crystal	symmetry	system	theory	DOS within ~0.2 eV of E_F [states/eV per atom]
Pd2AgSb(110)	Fm-3m, #225	4.6 Å film	r²SCAN	0.452